Q: What does LDA (VWN) give for Ta4Au (I4/m, tetragonal) (+2% biaxial strain in the (110) plane)?
A: The density of states within about 0.2 eV of the Fermi level is 0.896 states/eV per atom.

Task: estimate the DFT-r2SCAN result for RbLiMgTe2 (I-4m2, tetragonal).
Answer: mean lattice thermal conductivity at 300 K 1.195 W/(m K), lattice thermal conductivity across the c axis at 300 K 1.535 W/(m K), lattice thermal conductivity along the c axis at 300 K 0.513 W/(m K) and mean lattice thermal conductivity at 300 K with a single isotope of each element 1.228 W/(m K)

Q: What does PET-OMat-S (machine-learned potential) give for Ir4Mg3In5 (P-43m, cubic)?
A: The longitudinal speed of sound in a polycrystal is 3.642 km/s, the transverse speed of sound in a polycrystal is 1.555 km/s and the elastic Debye temperature is 188.5 K.

Q: What does DFT-PBEsol give for Cd2Hg4STe5 (P3m1, trigonal) (+1.5% uniaxial strain along [1-100])?
A: The energy relative to the unstrained cell is 0.726 meV/atom and the uniaxial stress, positive in tension is 0.530 GPa.

Task: estimate the HISS result for Ba2CaSbBr2Cl (P4/mmm, tetragonal).
Answer: electron effective mass 0.42 m_e

Q: What does DFT (LDA) give for Cd4ZnSTe4 (R3m, rhombohedral) (remark: doubtful: the gap is so narrow that the bands may be inverted)?
A: The electron effective mass is 0.05 m_e.

Task: estimate the DFT-r2SCAN result for LaPd4Zn (F-43m, cubic).
Answer: volume 18.2 Å³/atom

Q: What does PET-OMat-S (machine-learned potential) give for Zr8Co3Ni (P422, tetragonal)?
A: The bulk modulus is 105 GPa.

Q: What does DFT-HSE06 give for Cs2K3NaH4F2 (C2)?
A: The calculated smallest direct gap is 4.290 eV.

Q: What does DFT-HSE06 give for Mg3ZnO4 (P4/nmm, tetragonal) (-2.25% biaxial strain in the (001) plane, other dimensions held)?
A: The calculated smallest direct gap is 5.703 eV.

Q: What does SCAN+rVV10 give for TaGa2Al (I-4m2, tetragonal)?
A: The density of states within about 0.2 eV of the Fermi level is 0.130 states/eV per atom.

Task: estimate the DFT-r2SCAN result for ScTe (P4/nmm, tetragonal).
Answer: density of states within about 0.2 eV of the Fermi level 0.610 states/eV per atom, mean Fermi velocity 3.879 10⁵ m/s, Drude plasma energy (mean over directions) 3.328 eV, Drude plasma energy (in the basal plane) 3.976 eV, Drude plasma energy (along c) 1.273 eV and resistivity times mean free path, ρλ (mean over directions) 19.62 10⁻¹⁶ Ω m²

Task: estimate the DFT-HSE06 result for BaRuAs (P4/nmm, tetragonal) (+2% biaxial strain in the (001) plane, other dimensions held).
Answer: density of states within about 0.2 eV of the Fermi level 0.516 states/eV per atom, energy relative to the unstrained cell 10.46 meV/atom and mean in-plane stress, positive in tension 2.775 GPa

Task: estimate the DFT-r2SCAN result for Na2HgSe2 (I4/mmm, tetragonal).
Answer: mean electronic relative permittivity 4.136 and long-wavelength refractive index (mean over directions) 2.034

Q: What does DFT (LDA) give for SrAg2P4 (I4/mmm) (on the lattice of SrPd2P4)?
A: The density of states within about 0.2 eV of the Fermi level is 0.375 states/eV per atom.

Q: What does OFR2 give for LaTiBiO6 (P312, trigonal)?
A: The calculated band gap is 1.92 eV.

Task: estimate the DFT-HSE06 result for La2CoRh2Ni (C2/m, monoclinic).
Answer: volume 17.1 Å³/atom

Task: estimate the PBEsol+DMFT result for LuCoC2 (Amm2, orthorhombic).
Answer: largest lasting moment of a d shell in the paramagnet 0.123 μB, largest instantaneous moment of a d shell 1.420 μB and mass enhancement of the quasiparticles 1.264

Q: What does DFT-r2SCAN give for Sc3S2 (R-3m) (+2.4% uniaxial strain along [0001])?
A: The volume is 19.8 Å³/atom.

Q: What does SCAN give for Sc2TeSe (P-6m2)?
A: The density of states within about 0.2 eV of the Fermi level is 0.656 states/eV per atom, the mean Fermi velocity is 2.949 10⁵ m/s and the energy relative to the P63/mmc structure is 65.63 meV/atom.

Task: estimate the PET-OMAD-S+D3(BJ) (machine-learned potential) result for HgMgSe2 (Pmc21) (+3.6% biaxial strain in the (001) plane).
Answer: lowest optical phonon at the zone centre (negative if imaginary) 16.32 cm⁻¹

Q: What does DFT-r2SCAN give for Cd5SSe4 (I-4m2)?
A: The electron effective mass is 0.10 m_e.

Task: estimate the MS1 result for NaGeAs (R3m, rhombohedral).
Answer: hole mass (harmonic mean over directions) 0.427 m_e

Q: What does DFT-r2SCAN give for YCu2As2 (P-3m1)?
A: The resistivity times mean free path, ρλ (along c) is 13.21 10⁻¹⁶ Ω m².

Q: What does DFT-PBEsol give for Ag2GaBO4 (I-4, tetragonal) (-0.75% biaxial strain in the (001) plane) (remark: without LO-TO splitting)?
A: The highest zone-center phonon is 859 cm-1.

Q: What does rev-vdW-DF2 give for BaAg2AuZn (I4mm)?
A: The formation energy is -0.34 eV/atom.

Q: What does rev-vdW-DF2 give for MgLa3Y2 (P4/mmm, tetragonal)?
A: The density of states within about 0.2 eV of the Fermi level is 1.444 states/eV per atom.

Task: estimate the MACE-MPA-0 (machine-learned potential) result for Ti2InP (P63/mmc, hexagonal).
Answer: lowest optical phonon at the zone centre (negative if imaginary) 65.12 cm⁻¹

Task: estimate the HSE03+SOC result for Ta2Mn (I4/mmm, tetragonal).
Answer: lowest optical phonon at the zone centre (negative if imaginary) 149.7 cm⁻¹

Q: What does DFT-r2SCAN give for In2AlGaTe4 (P1, triclinic)?
A: The hole mass (harmonic mean over directions) is 0.349 m_e, the shear modulus (Hill average) is 11.05 GPa, the Young's modulus (Hill average) is 27.02 GPa, the Poisson's ratio (Hill average) is 0.223 and the longitudinal speed of sound in a polycrystal is 2.414 km/s.

Task: estimate the MN12-L result for Li2LaAlO4 (I-42m, tetragonal).
Answer: calculated band gap 5.15 eV

Q: What does TASK give for Hf3TiRh2 (P4mm, tetragonal) (-2.25% biaxial strain in the (001) plane)?
A: The density of states within about 0.2 eV of the Fermi level is 0.514 states/eV per atom.